Simulation summary

- amorphous Si3N4 with 4.3 NH2 and 4.3 NH per nm², reaction N-H* + HfCp(NMe2)3 → N-Hf(C5H5)(NMe2)2* + HNMe2 (HfCp(NMe2)3 = (cyclopentadienyl)tris(dimethylamido)hafnium) at a full inhibitor layer of butylamine (bound by BuNH2 → C4H11N*; 1.7 per nm²), less one molecule per cell,, 1.16 nm² cell, gas at 10 Pa: transition-state theory on rev-vdW-DF2//r2SCAN+rVV10 (remark: not checked against measurements; a spectator ligand has slipped on or left its metal; its edge-sharing tetrahedra may be unusually reactive; one patch of a glass that a learned potential made; the slab has a lower form; with estimated vibrations) log10 of the net rate per site in s⁻¹, ignoring competing reactions (150 °C) -5.1, log10 of the net rate per site in s⁻¹, ignoring competing reactions (250 °C) -5.1, log10 of the net rate per site in s⁻¹, ignoring competing reactions (350 °C) -5.0